Computed values

| Compound | Symmetry | Functional | Result |
|---|---|---|---|
| AuPd4Sc5 | P4/mmm | r²SCAN | stiffness coefficient c11 168 GPa; stiffness coefficient c12 94.4 GPa; stiffness coefficient c13 99.9 GPa; stiffness coefficient c33 161 GPa; stiffness coefficient c44 42.7 GPa; stiffness coefficient c66 43.9 GPa |
| NiScLaP2 | P6_3mc | r²SCAN | stiffness coefficient c11 202 GPa; stiffness coefficient c12 74.6 GPa; stiffness coefficient c13 63.6 GPa; stiffness coefficient c33 193 GPa; stiffness coefficient c44 78.0 GPa |